- BeCN2 [I-4m2]: DFT-r2SCAN one-dimensional r.m.s. amplitude of vibration of beryllium atoms at 0 K 0.062 Å, one-dimensional r.m.s. amplitude of vibration of carbon atoms at 0 K 0.054 Å, one-dimensional r.m.s. amplitude of vibration of nitrogen atoms at 0 K 0.056 Å
- SrCaMgSbAs [Cmc21]: r2SCAN+rVV10 one-dimensional r.m.s. amplitude of vibration of strontium atoms at 0 K 0.047 Å, one-dimensional r.m.s. amplitude of vibration of calcium atoms at 0 K 0.054 Å, one-dimensional r.m.s. amplitude of vibration of magnesium atoms at 0 K 0.059 Å, one-dimensional r.m.s. amplitude of vibration of antimony atoms at 0 K 0.039 Å, one-dimensional r.m.s. amplitude of vibration of arsenic atoms at 0 K 0.045 Å
- ZrSi2O6 [C2/c]: DFT-r2SCAN one-dimensional r.m.s. amplitude of vibration of zirconium atoms at 0 K 0.033 Å, one-dimensional r.m.s. amplitude of vibration of silicon atoms at 0 K 0.041 Å, one-dimensional r.m.s. amplitude of vibration of oxygen atoms at 0 K 0.057 Å
- La3InS6 [P21212]: DFT-r2SCAN one-dimensional r.m.s. amplitude of vibration of lanthanum atoms at 0 K 0.036 Å, one-dimensional r.m.s. amplitude of vibration of indium atoms at 0 K 0.042 Å, one-dimensional r.m.s. amplitude of vibration of sulfur atoms at 0 K 0.053 Å
- YAlSe3 [Pm]: r2SCAN+rVV10 one-dimensional r.m.s. amplitude of vibration of yttrium atoms at 0 K 0.043 Å, one-dimensional r.m.s. amplitude of vibration of aluminum atoms at 0 K 0.053 Å, one-dimensional r.m.s. amplitude of vibration of selenium atoms at 0 K 0.046 Å
- Mg3V2O8 [R-3m]: DFT-r2SCAN one-dimensional r.m.s. amplitude of vibration of magnesium atoms at 0 K 0.052 Å, one-dimensional r.m.s. amplitude of vibration of vanadium atoms at 0 K 0.037 Å, one-dimensional r.m.s. amplitude of vibration of oxygen atoms at 0 K 0.055 Å
- Ba3Te2Se [P-3m1]: r2SCAN+rVV10 one-dimensional r.m.s. amplitude of vibration of barium atoms at 0 K 0.041 Å, one-dimensional r.m.s. amplitude of vibration of tellurium atoms at 0 K 0.042 Å, one-dimensional r.m.s. amplitude of vibration of selenium atoms at 0 K 0.048 Å
- PN2H [P212121]: DFT-r2SCAN one-dimensional r.m.s. amplitude of vibration of phosphorus atoms at 0 K 0.039 Å, one-dimensional r.m.s. amplitude of vibration of nitrogen atoms at 0 K 0.054 Å, one-dimensional r.m.s. amplitude of vibration of hydrogen atoms at 0 K 0.141 Å
- CaCO3-IIIb: DFT-r2SCAN one-dimensional r.m.s. amplitude of vibration of calcium atoms at 0 K 0.049 Å, one-dimensional r.m.s. amplitude of vibration of carbon atoms at 0 K 0.052 Å, one-dimensional r.m.s. amplitude of vibration of oxygen atoms at 0 K 0.065 Å
- BaBiO2Cl [Cmcm]: DFT-r2SCAN one-dimensional r.m.s. amplitude of vibration of barium atoms at 0 K 0.038 Å, one-dimensional r.m.s. amplitude of vibration of bismuth atoms at 0 K 0.033 Å, one-dimensional r.m.s. amplitude of vibration of oxygen atoms at 0 K 0.059 Å, one-dimensional r.m.s. amplitude of vibration of chlorine atoms at 0 K 0.067 Å
- Ba(N3)Cl [P21/m]: DFT-r2SCAN one-dimensional r.m.s. amplitude of vibration of barium atoms at 0 K 0.040 Å, one-dimensional r.m.s. amplitude of vibration of nitrogen atoms at 0 K 0.070 Å, one-dimensional r.m.s. amplitude of vibration of chlorine atoms at 0 K 0.059 Å
- ordered AgIn0.5Ga0.5Te2 [I-4]: r2SCAN+rVV10 one-dimensional r.m.s. amplitude of vibration of silver atoms at 0 K 0.054 Å, one-dimensional r.m.s. amplitude of vibration of indium atoms at 0 K 0.044 Å, one-dimensional r.m.s. amplitude of vibration of gallium atoms at 0 K 0.047 Å, one-dimensional r.m.s. amplitude of vibration of tellurium atoms at 0 K 0.042 Å